{"compound": "atomic oxygen overlayer on the copper (111) surface", "system": "0.9 nm² cell", "method": "optB88-vdW//rev-vdW-DF2", "remark": "the surface itself rearranges", "mean formation energy per adsorbate (5.5 per nm², against O2(g)) [eV]": -1.73, "mean formation energy per adsorbate (6.7 per nm², against O2(g)) [eV]": -1.71}
{"compound": "an adlayer of CH3C on Ni-terminated δ-Ni2Si(100) (axes b < a < c)", "system": "1.05 nm² cell", "method": "r²SCAN+rVV10//rev-vdW-DF2", "remark": "not checked against measurements", "mean formation energy per adsorbate (1.0 per nm², against CH4(g) and H2(g)) [eV]": 2.04, "mean formation energy per adsorbate (1.9 per nm², against CH4(g) and H2(g)) [eV]": 2.10, "mean formation energy per adsorbate (2.9 per nm², against CH4(g) and H2(g)) [eV]": 2.33, "mean formation energy per adsorbate (9.6 per nm², against CH4(g) and H2(g)) [eV]": 2.74}
{"compound": "CH₃C adlayer on Si-terminated C54-TiSi₂(111)", "system": "1.36 nm² cell", "method": "r²SCAN+rVV10//rev-vdW-DF2", "remark": "not checked against measurements; the surface itself rearranges", "mean formation energy per adsorbate (7.3 per nm², against CH4(g) and H2(g)) [eV]": 2.19, "mean formation energy per adsorbate (9.5 per nm², against CH4(g) and H2(g)) [eV]": 2.39, "mean formation energy per adsorbate (11.0 per nm², against CH4(g) and H2(g)) [eV]": 2.69}
{"compound": "atomic fluorine overlayer on the tungsten (110) surface", "system": "1.14 nm² cell", "method": "r²SCAN+rVV10//rev-vdW-DF2", "remark": "may be far too high, as forms that rebuild the surface were set aside", "mean formation energy per adsorbate (22.8 per nm², against F2(g)) [eV]": -3.30}
{"compound": "an adlayer of TiCp on Si-terminated TiSi(210) (axes b < c < a)", "system": "1.95 nm² cell", "method": "optB88-vdW//rev-vdW-DF2", "remark": "not checked against measurements", "mean formation energy per adsorbate (3.6 per nm², against Ti(s), CH4(g) and H2(g)) [eV]": 4.17}
{"compound": "an adlayer of CHC on Ir(111)", "system": "1.03 nm² cell", "method": "rev-vdW-DF2", "remark": "the surface itself rearranges; at best metastable in rev-vdW-DF2; lies above a mixture of thinner and denser layers in rev-vdW-DF2", "mean formation energy per adsorbate (7.8 per nm², against CH4(g) and H2(g)) [eV]": 3.35}
{"compound": "atomic C adlayer on Si-terminated Mo₅Si₃(110)", "system": "1.01 nm² cell", "method": "RPBE//rev-vdW-DF2", "remark": "not checked against measurements; the surface itself rearranges", "mean formation energy per adsorbate (8.0 per nm², against CH4(g) and H2(g)) [eV]": 2.62, "mean formation energy per adsorbate (9.9 per nm², against CH4(g) and H2(g)) [eV]": 2.65, "mean formation energy per adsorbate (11.9 per nm², against CH4(g) and H2(g)) [eV]": 2.75, "mean formation energy per adsorbate (12.9 per nm², against CH4(g) and H2(g)) [eV]": 2.80}
{"compound": "I/ZrSi₂(021) adatom layer (Si-terminated substrate, axes c < a < b)", "system": "0.92 nm² cell", "method": "rev-vdW-DF2", "remark": "not checked against measurements", "mean formation energy per adsorbate (1.1 per nm², against I2(g)) [eV]": -1.90, "mean formation energy per adsorbate (2.2 per nm², against I2(g)) [eV]": -1.87, "mean formation energy per adsorbate (3.3 per nm², against I2(g)) [eV]": -1.76, "mean formation energy per adsorbate (4.4 per nm², against I2(g)) [eV]": -1.66, "mean formation energy per adsorbate (5.5 per nm², against I2(g)) [eV]": -1.59, "mean formation energy per adsorbate (6.6 per nm², against I2(g)) [eV]": -1.51}
{"compound": "adlayer of atomic Mo on Mo/N-terminated β-Mo2N(001)", "system": "1.08 nm² cell", "method": "rev-vdW-DF2", "remark": "not checked against measurements", "mean formation energy per adsorbate (0.9 per nm², against Mo(s)) [eV]": 2.04}
{"compound": "atomic N adlayer on Ni/Si-terminated NiSi(111)", "system": "1.16 nm² cell", "method": "RPBE//rev-vdW-DF2", "remark": "not checked against measurements; the surface itself rearranges; lies above a mixture of thinner and denser layers in rev-vdW-DF2", "mean formation energy per adsorbate (8.6 per nm², against N2(g)) [eV]": -0.17, "mean formation energy per adsorbate (12.1 per nm², against N2(g)) [eV]": -0.08}
{"compound": "an adlayer of NH on Al-terminated γ-TiAl(110)", "system": "1.37 nm² cell", "method": "r²SCAN+rVV10//rev-vdW-DF2", "remark": "not checked against measurements; the slab's lower magnetic state isn't used", "mean formation energy per adsorbate (0.7 per nm², against NH3(g) and H2(g)) [eV]": -1.08, "mean formation energy per adsorbate (2.2 per nm², against NH3(g) and H2(g)) [eV]": -1.08, "mean formation energy per adsorbate (4.4 per nm², against NH3(g) and H2(g)) [eV]": -1.08, "mean formation energy per adsorbate (6.6 per nm², against NH3(g) and H2(g)) [eV]": -1.04, "mean formation energy per adsorbate (8.8 per nm², against NH3(g) and H2(g)) [eV]": -1.01}
{"compound": "NH₂ on Pt(111)", "system": "1.29 nm² cell", "method": "RPBE//rev-vdW-DF2", "remark": "a forced packing, past saturation; the thin slab's top layer has slid", "mean formation energy per adsorbate (14.8 per nm², against NH3(g) and H2(g)) [eV]": 1.90}